Simulation summary

[ωB97M-V/SMD//B3LYP-D4] bond-breaking attack by two HF on the Si–C bond of the low-k SiOCH model cluster SiF3–CH3 in water, 3 more waters included explicitly, 1 mol dm⁻³ etchant with its components already associated, proceeds associatively (remark: this method missed its lab check): ΔE‡_elec(gas) contribution to ΔG‡ (25 °C) = 110.0 kJ/mol, implicit-solvent correction to the activation free energy at 25 °C = -25.0 kJ/mol, zero-point correction to the Gibbs free energy barrier at 25 °C = 3.6 kJ/mol, thermal contribution to the activation enthalpy (excluding zero-point energy) at 25 °C = -0.3 kJ/mol, entropic contribution (−TΔS‡) to the Gibbs free energy of activation at 25 °C = 52.8 kJ/mol
[ωB97M-V/SMD//B3LYP-D4] Sn–N bond cleavage in Sn(OH)3-NHSn(OH)3 (a cluster model of an oxidized tin nitride surface) by OH⁻ in aqueous solution, explicit solvation by 3 extra waters, 1 molar etchant, hydrolytic mechanism (remark: this method missed its lab check; the metal has fewer neighbors than in many solids, so may react far more easily than its film; the metal may hold too few waters; ωB97M-V's barriers on metals are below measured ones; forms with a further bridge, which can be much lower, were left out): ΔE‡_elec(gas) contribution to ΔG‡ (25 °C) = 79.6 kJ/mol, implicit-solvent correction to the activation free energy at 25 °C = -17.7 kJ/mol, zero-point correction to the Gibbs free energy barrier at 25 °C = -6.9 kJ/mol, thermal contribution to the activation enthalpy (excluding zero-point energy) at 25 °C = 0.2 kJ/mol, entropic contribution (−TΔS‡) to the Gibbs free energy of activation at 25 °C = -1.3 kJ/mol
[ωB97M-V/SMD//B3LYP-D4] the aqueous oxidation of the Ge-Si bond of Ge(SiH3)3-SiH3 (a cluster model of SiGe) by H2O2, 3 further explicit waters, etchant at 1 mol/L, one-step oxidation (remark: this method missed its lab check; ωB97M-V's barriers for Ge and SiGe are far above those from measured etch rates): ΔE‡_elec(gas) contribution to ΔG‡ (25 °C) = 76.3 kJ/mol, implicit-solvent correction to the activation free energy at 25 °C = -7.2 kJ/mol, zero-point correction to the Gibbs free energy barrier at 25 °C = -0.4 kJ/mol, thermal contribution to the activation enthalpy (excluding zero-point energy) at 25 °C = -0.1 kJ/mol, entropic contribution (−TΔS‡) to the Gibbs free energy of activation at 25 °C = 53.6 kJ/mol
[ωB97M-V/SMD//B3LYP-D4] the aqueous cleavage of the Si-Ge bond of SiF3-GeH3 (a cluster model of SiGe) by F⁻, 3 further explicit waters, etchant at 1 mol/L, associative path (remark: this method missed its lab check; ωB97M-V's barriers for Ge and SiGe are far above those from measured etch rates): ΔE‡_elec(gas) contribution to ΔG‡ (25 °C) = 79.6 kJ/mol, implicit-solvent correction to the activation free energy at 25 °C = -33.8 kJ/mol, zero-point correction to the Gibbs free energy barrier at 25 °C = -2.2 kJ/mol, thermal contribution to the activation enthalpy (excluding zero-point energy) at 25 °C = -6.0 kJ/mol, entropic contribution (−TΔS‡) to the Gibbs free energy of activation at 25 °C = 13.8 kJ/mol
[ωB97M-V/SMD//B3LYP-D4] aqueous cleavage of the Si-O bond of Si(OSiH3)2(CH3)-OSiH3 (a cluster model of a low-k organosilicate) by water (helped by H2PO4⁻), 1 M etchant, 3 more waters treated explicitly, associative channel (remark: this method missed its lab check): ΔE‡_elec(gas) contribution to ΔG‡ (25 °C) = -5.4 kJ/mol, implicit-solvent correction to the activation free energy at 25 °C = 29.4 kJ/mol, zero-point correction to the Gibbs free energy barrier at 25 °C = -1.5 kJ/mol, thermal contribution to the activation enthalpy (excluding zero-point energy) at 25 °C = -3.0 kJ/mol, entropic contribution (−TΔS‡) to the Gibbs free energy of activation at 25 °C = 65.2 kJ/mol
[ωB97M-V/SMD//B3LYP-D4] cleavage of the Si–C bond in SiF3-CH3, a molecular model of low-k organosilicate glass, by the F⁻ ion in water, 1 M etchant, 3 more waters treated explicitly, associative channel (remark: this method missed its lab check): ΔE‡_elec(gas) contribution to ΔG‡ (25 °C) = 143.3 kJ/mol, implicit-solvent correction to the activation free energy at 25 °C = -16.6 kJ/mol, zero-point correction to the Gibbs free energy barrier at 25 °C = -7.8 kJ/mol, thermal contribution to the activation enthalpy (excluding zero-point energy) at 25 °C = -5.4 kJ/mol, entropic contribution (−TΔS‡) to the Gibbs free energy of activation at 25 °C = 12.8 kJ/mol
[ωB97M-V/SMD//B3LYP-D4] the aqueous cleavage of the Ge-H bond of GeH(GeH3)(OH)-H (a cluster model of germanium) by water, 3 further explicit waters, in pure water, direct path with no adduct (remark: this method missed its lab check; ωB97M-V's barriers for Ge and SiGe are far above those from measured etch rates): ΔE‡_elec(gas) contribution to ΔG‡ (25 °C) = 149.3 kJ/mol, implicit-solvent correction to the activation free energy at 25 °C = -21.6 kJ/mol, zero-point correction to the Gibbs free energy barrier at 25 °C = -8.1 kJ/mol, thermal contribution to the activation enthalpy (excluding zero-point energy) at 25 °C = -1.2 kJ/mol, entropic contribution (−TΔS‡) to the Gibbs free energy of activation at 25 °C = 44.9 kJ/mol
[ωB97M-V/SMD//B3LYP-D4] the aqueous cleavage of the Si-O bond of Si(OH)3-OPO(OH)2 (a cluster model of phosphosilicate glass) by H3PO4, 3 further explicit waters, etchant at 1 mol/L, associative path (remark: this method missed its lab check): ΔE‡_elec(gas) contribution to ΔG‡ (25 °C) = -14.4 kJ/mol, implicit-solvent correction to the activation free energy at 25 °C = 43.8 kJ/mol, zero-point correction to the Gibbs free energy barrier at 25 °C = -3.1 kJ/mol, thermal contribution to the activation enthalpy (excluding zero-point energy) at 25 °C = -0.4 kJ/mol, entropic contribution (−TΔS‡) to the Gibbs free energy of activation at 25 °C = 1.4 kJ/mol
[ωB97M-V/SMD//B3LYP-D4] aqueous cleavage of the Si-N bond of Si(NH2)2-NH in the ring Si(NH2)2NH(SiH2NH) (a cluster model of silicon nitride) by F⁻, 1 M etchant, 3 more waters treated explicitly, associative channel (remark: this method missed its lab check; ωB97M-V's Si-N barriers are far below those from measured etch rates): ΔE‡_elec(gas) contribution to ΔG‡ (25 °C) = -59.4 kJ/mol, implicit-solvent correction to the activation free energy at 25 °C = 42.3 kJ/mol, zero-point correction to the Gibbs free energy barrier at 25 °C = 12.4 kJ/mol, thermal contribution to the activation enthalpy (excluding zero-point energy) at 25 °C = -4.1 kJ/mol, entropic contribution (−TΔS‡) to the Gibbs free energy of activation at 25 °C = 63.4 kJ/mol
[ωB97M-V/SMD//B3LYP-D4] the aqueous cleavage of the Si-N bond of Si(NH2)3-N(SiH3)2 (a cluster model of silicon nitride) by water (helped by NH4⁺), 3 further explicit waters, etchant at 1 mol/L, associative path (remark: this method missed its lab check; probably overstates the barrier, as another protonated group would leave first; another path, with a much lower barrier, may be taken instead; ωB97M-V's Si-N barriers are far below those from measured etch rates): ΔE‡_elec(gas) contribution to ΔG‡ (25 °C) = 79.8 kJ/mol, implicit-solvent correction to the activation free energy at 25 °C = 4.8 kJ/mol, zero-point correction to the Gibbs free energy barrier at 25 °C = -9.3 kJ/mol, thermal contribution to the activation enthalpy (excluding zero-point energy) at 25 °C = -4.2 kJ/mol, entropic contribution (−TΔS‡) to the Gibbs free energy of activation at 25 °C = 10.1 kJ/mol
[ωB97M-V/SMD//B3LYP-D4] cleavage of the Si–O bond by aqueous HF2⁻ in the Si(OH)2F-OSi(OH)3 cluster model of SiO2, 1 M etchant, 3 more waters treated explicitly, associative channel (remark: this method missed its lab check): ΔE‡_elec(gas) contribution to ΔG‡ (25 °C) = 3.5 kJ/mol, implicit-solvent correction to the activation free energy at 25 °C = 28.4 kJ/mol, zero-point correction to the Gibbs free energy barrier at 25 °C = 2.3 kJ/mol, thermal contribution to the activation enthalpy (excluding zero-point energy) at 25 °C = -1.8 kJ/mol, entropic contribution (−TΔS‡) to the Gibbs free energy of activation at 25 °C = 3.3 kJ/mol
[ωB97M-V/SMD//B3LYP-D4] the aqueous cleavage of the Si-O bond of Si(CH3)3-OSiH3 (a cluster model of a low-k organosilicate) by H2SO4, 3 further explicit waters, etchant at 1 mol/L, its parts already together, direct path with no adduct (remark: this method missed its lab check): ΔE‡_elec(gas) contribution to ΔG‡ (25 °C) = -24.9 kJ/mol, implicit-solvent correction to the activation free energy at 25 °C = 56.9 kJ/mol, zero-point correction to the Gibbs free energy barrier at 25 °C = 5.6 kJ/mol, thermal contribution to the activation enthalpy (excluding zero-point energy) at 25 °C = 4.2 kJ/mol, entropic contribution (−TΔS‡) to the Gibbs free energy of activation at 25 °C = 46.2 kJ/mol